DFT-LDA predicts that the (100) surface of LaCuZnGa2 [I-4m2] (4.3 Å film) has a theoretical energy band gap of 0.00 eV. BEEF-vdW gives the (101) surface of Ba2Ag6As5 [I4/mmm] (13.4 Å film) a theoretical energy band gap of 0.00 eV. r2SCAN meta-GGA predicts that the (0001) face of Bi2Ti6N [P-3m1] (19.2 Å film) has a theoretical energy band gap of 0.00 eV. HSE12s predicts that FeSc2SiGe [C2/m] has a theoretical energy band gap of 0.00 eV. HSE06 hybrid DFT gives Ga2Zn2SrBa2 [R-3m] a theoretical energy band gap of 0.00 eV. r2SCAN meta-GGA predicts that the (1 0 0) face of AlGaAu2Ba [P4/nmm] (9.2 Å film) has a theoretical energy band gap of 0.00 eV. DFT-LDA predicts that a (110) film of PbSbO2I (about 11 Å thick (on the ordered crystal's own axes), with Br for the outermost I) has a theoretical energy band gap of 2.32 eV. r2SCAN meta-GGA gives B19 IrW [Pmma] a theoretical energy band gap of 0.00 eV. HSE06 hybrid DFT gives Al2Ga3N2Sb2P [Cm] a theoretical energy band gap of 0.00 eV. HSE06 hybrid DFT predicts that BV2 [P-3m1] has a theoretical energy band gap of 0.00 eV. r2SCAN meta-GGA gives the (0 1 0) face of NbYN2O [Pmc2_1] (6.2 Å film) a theoretical energy band gap of 1.80 eV. HSE06 hybrid DFT predicts that PdTiGe [P-6m2] has a theoretical energy band gap of 0.00 eV. HSE06 hybrid DFT gives InPbCsBrCl5 [P1] a theoretical energy band gap of 4.31 eV. MGGAC gives Ga4Ba [I4/mmm] a theoretical energy band gap of 0.00 eV. DFT (PBEsol) gives the (1 0 0) face of Al2Hf3 [P4_2/mnm] (15.0 Å film) a theoretical energy band gap of 0.00 eV. GLLB-SC predicts that ordered SnS0.5Se1.5 [P2/m] has a theoretical energy band gap of 1.50 eV. HSE06 hybrid DFT gives the (11-20) face of CdScCsCl6 [P312] (10.0 Å film) a theoretical energy band gap of 4.81 eV. HSE06 hybrid DFT gives the (0001) surface of Pd8AuSn6 [R-3] (10.9 Å film) a theoretical energy band gap of 0.00 eV. PBE0@PBE gives TlBa2PCl2 [P-6m2] a theoretical energy band gap of 2.01 eV. r2SCAN+SOC gives Nb2Ta2Ti [C2/m] a theoretical energy band gap of 0.00 eV. WC predicts that ordered ZnTe0.6Se0.4 [C2] has a theoretical energy band gap of 1.15 eV. HSE06+D3 predicts that a two-dimensional (2D) nanosheet of VTeI [P2_1/m] (2 layers) has a theoretical energy band gap of 1.06 eV. MS-B86bl predicts that NiBiTe [Pmn21] has a theoretical energy band gap of 0.00 eV. DFT-LDA predicts that the (1 1 0) face of AgPdSc2 [P4/mmm] (9.4 Å film) has a theoretical energy band gap of 0.00 eV. HSE06 hybrid DFT gives Ta4Se3S3 [Pm] a theoretical energy band gap of 0.00 eV. HSE06 hybrid DFT gives the (10-10) face of AlZrMg [P-62m] (13.6 Å film) a theoretical energy band gap of 0.00 eV. HSE06 hybrid DFT predicts that SrO3 [Aea2] has a theoretical energy band gap of 4.54 eV. r2SCAN+rVV10 predicts that GaInTe3 [P2_1/c] has a theoretical energy band gap of 0.83 eV. HISS predicts that the (11-20) face of MnScCsBr6 [P312] (10.2 Å film) has a theoretical energy band gap of 4.59 eV. AM05 gives SrHOCl [P6_3mc] a theoretical energy band gap of 5.19 eV. r2SCAN+SOC gives the (10-10) face of Ti3Zr3Ge2Si [P-62m] (18.2 Å film) a theoretical energy band gap of 0.00 eV. HSE06 hybrid DFT gives Cd2SnSiAs4 [I-4] a theoretical energy band gap of 0.93 eV.